formula & symmetry & system & functional & remark & principal ³⁵Cl hyperfine value (smallest in size) [MHz] & principal ³⁵Cl hyperfine value (middle in size) [MHz] & principal ³⁵Cl hyperfine value (largest in size) [MHz] \\
\hline
4H-SiC & P63mc & As on Si's site next to Cl on C's site, 4H polytype, charge -1, spin 1/2, on the hexagonal site of C and the hexagonal site of Si, about C1 symmetry, nucleus: Cl with 2 Si at 2.12 to 2.40 Å, part of the defect, 2.4 Å from the atom with the most spin & hybrid DFT (HSE06) & the isotropic part lacks core polarization; in a test radical the isotropic part was over 25% off the all-electron value & 15.7 & 16.2 & 24.9 \\